Crystal & Symmetry & Case & measured & Functional & Remark & Result \\
\hline
Li2NbBiO6 & R3 & - & - & PBE & - & calculated band gap E$_{g}$ 1.6 eV \\
bct Sn & I4/mmm, no. 139 & - & Sn (β, white, I41/amd): Debye temperature 196 K (0 K) & LDA+SOC & - & elastic-constant Debye temperature T$_{D}$ 145.7 K \\
TaSiC2 & P3m1 & P3m1 order with 12% unlike pairs & - & PET-OMAD-S (machine-learned potential) & - & energy difference ΔE with respect to the P3m1 arrangement having 25% dissimilar-atom pairs -49.71 meV atom⁻¹ \\
monoclinic Mg$_{4}$SSe$_{2}$Te & Cm, no. 8 & - & - & PET-OMAD-S (machine-learned potential) & without LO-TO splitting & highest phonon wavenumber at q = 0 (without LO–TO splitting) 324 1/cm \\
hexagonal Ba$_{3}$BPO$_{3}$ & P6$_{3}$/mmc, no. 194 & +2% biaxial strain parallel to (0001), zero out-of-plane strain & - & PET-MAD-S 1.6+D3(BJ) (machine-learned potential) & - & elastic strain energy 8.101 meV atom⁻¹; mean in-plane normal stress in the tension-positive convention 2.809 GPa \\
WSeS & - & sheet, +2.25% uniaxial strain along a shortest lattice vector & - & PBE & - & average nearest-neighbor distance 2.461 Å; thickness t measured between outermost atomic centres 3.447 Å; shortest center-to-vertex distance in the W coordination polyhedron 2.412 Å; maximum first-shell W–neighbour separation r$_{max}$ 2.576 Å; in-plane transverse strain -0.433 % \\
hexagonal BiVSe$_{4}$ & P$\bar{6}$m2, no. 187 & - & - & PBE+D3(BJ) & - & ρ$_{calc}$ 6.929 g/cm³; average nearest-neighbor distance 2.713 Å; a-axis length 3.504 Å; cell length c 12.98 Å; ⟨d$_{NN}$⟩ (Bi site, 6-fold coordination) 2.883 Å \\
monoclinic LaCN$_{2}$Cl & P2$_{1}$/m, no. 11 & (001) plane strained biaxially by +1.5% & - & PBEsol & - & maximum first-shell La–neighbour separation r$_{max}$ 2.633 Å; out-of-plane strain normal to (001) -1.206 % \\